Q: What does r²SCAN+rVV10//rev-vdW-DF2 give for the dissociation of adsorbed CH3CH into adsorbed CH3C and H on Ru(0001) (remark: the same calculation in rev-vdW-DF2 missed its lab check)?
A: The E_TS − E_IS, with the adsorbed reactant as initial state is 0.01 eV.

Q: What does ωB97M-V//ωB97X-D3(BJ) give for the Co(CO)2⁺ + SiCl3⁻ channel in the electron-impact ion-pair dissociation of gas-phase Co(SiCl3)(CO)2 (remark: not checked against measurements; a ground state's spin is unsure)?
A: The 0 K thermochemical threshold energy is 5.93 eV.

Task: estimate the ωB97M-V//ωB97X-D3(BJ) result for the electron-induced heterolytic cleavage MoO2H2 → MoO2H⁺ + H⁻ with isomerization of the cation in the gas phase (remark: not checked against measurements; unsure, as CCSD(T) disagrees).
Answer: 0 K thermochemical threshold energy 10.01 eV

Q: What does binary-encounter-Bethe (BEB) theory on Hartree-Fock orbitals with an ωB97M-V threshold give for gaseous SiF3(OH) (name: trifluoro(hydroxy)silane) (remark: not checked against measurements)?
A: The Maxwell-averaged electron ionisation rate coefficient ⟨σv⟩ at T_e = 2 eV is 1.1e-17 m³/s, the Maxwell-averaged electron ionisation rate coefficient ⟨σv⟩ at T_e = 3 eV is 1.9e-16 m³/s, the Maxwell-averaged electron ionisation rate coefficient ⟨σv⟩ at T_e = 5 eV is 2.5e-15 m³/s and the Maxwell-averaged electron ionisation rate coefficient ⟨σv⟩ at T_e = 10 eV is 2.3e-14 m³/s.

Q: What does HSE06//r²SCAN+rVV10 give for Si(111), with one H on each top Si atom (remark: a thin slab's edges, which may be those of its other face)?
A: The VBM energy with respect to the vacuum level is -5.15 eV and the CBM energy relative to vacuum is -3.44 eV.

Task: estimate the LAK + Boltzmann transport result for Si-terminated MnP-type NiSi(001) roughened by a half-monolayer strip of its own atoms between two straight steps (cut with its top layer 0.59 Å above the next (Ni) layer, steps about 15.3 Å apart, 103 Å² surface cell) (remark: the same calculation in r2SCAN missed its lab check on pure metals; the bare face reconstructs in a wider cell).
Answer: degree of diffuse electron scattering, 1 - p (0 when purely specular) 0.412, direction-averaged (ρ − ρ_bulk)·d per surface of a thick film 7.40 μΩ cm nm, Δρ·d per surface (thick-film limit, current along [010], parallel to the steps) 8.04 μΩ cm nm and (ρ − ρ_bulk)·t per surface of a thick film (current along [100], ⊥ steps) 6.85 μΩ cm nm

Task: estimate the DFT-LDA result for O-deficient, Ga-doped monoclinic Hf0.5Zr0.5O2 (P21/c), 6.25% of cation sites holding Ga and 1.56% of O sites empty for charge neutrality (epitaxially strained to the (001) plane of the polar phase at +1% biaxial strain, in its own lowest-energy orientation, single Hf15Zr15Ga2O63 SQS) (remark: not checked against measurements).
Answer: mean static relative permittivity at constant strain 18.1, ε_r,⊥ (static, clamped), long axis and twofold axis in the film's plane 20.8, average ion-clamped dielectric constant ε_∞ 5.06, smallest principal static relative permittivity, strain-clamped 15.2, intermediate principal static dielectric constant at constant strain 18.4 and highest principal static relative permittivity at constant strain 20.8

Q: What does GGA-PBEsol give for a single Ni adatom on monolayer MoS2 (remark: the same calculation in r2SCAN+rVV10 missed its lab check on metal adatoms)?
A: The ΔE_ads from the free atom (negative = exothermic) is -4.042 eV.

Q: What does transition-state theory on RPBE//r²SCAN+rVV10 give for the etch step (*O)2SiF2 + HF(g) + HF(g) → (*O)SiF3 + *OH + HF(g) (HF breaking the Si-O back bond, with a second HF as the proton's relay) on OH-covered amorphous SiO2 (4.1 nm⁻²) (initial bond lengths at one Si site: Si–F 1.58 and 1.58 Å, Si–O 1.59 and 1.61 Å, cell area 1.45 nm²) (remark: r2SCAN+rVV10 missed its lab check on barriers; one patch of a glass that a learned potential made; one site of one small amorphous model; the reference surface relaxed to a lower form; the surface is metastable, as it has a lower form)?
A: The base-10 logarithm of the forward rate constant in s⁻¹ at 25 °C, with the adsorbed state as the initial state is -7.6, the base-10 logarithm of the forward rate constant in s⁻¹ at 250 °C, with the adsorbed state as the initial state is 0.4 and the base-10 logarithm of the forward rate constant in s⁻¹ at 600 °C, with the adsorbed state as the initial state is 4.6.

Task: estimate the LAK on r²SCAN geometries result for an O atom (neighbours Zn at 1.93 Å (which has 4 O), Zn at 1.93 Å (4 O), Ga at 1.97 Å (5 O), In at 2.34 Å (6 O); 2.74 Å from the defect) at interstitial H (charge 0; as H on metal; nearest metals Zn at 1.8 Å, Zn at 2.3 Å, In at 3.2 Å, Ga at 3.2 Å and In at 3.3 Å) in amorphous InGaZnO4 (remark: a learned potential made the glass; the structure isn't a minimum in HSE06; this form is never the stable one in HSE06).
Answer: s-projected atomic spin population (PAW sphere) 0.002 electrons and p contribution to the atom's net spin in its projector augmented-wave (PAW) sphere 0.044 electrons

Task: estimate the RPBE//rev-vdW-DF2 result for the reaction MoO2I* → MoO2* + I* on Si-terminated hexagonal MoSi2(10-11) (remark: this method puts whole depositions too far uphill; the surface itself rearranges).
Answer: surface reaction energy ΔE, each adsorbate in its own cell 0.09 eV

Q: What does ωB97M-V//ωB97X-D3(BJ) give for the gas-phase dissociation SnH3(vinyl)⁻ → SnH3⁻ + C2H3 (remark: not checked against measurements; the ion is at best metastable)?
A: The 0 K dissociation energy is 0.85 eV.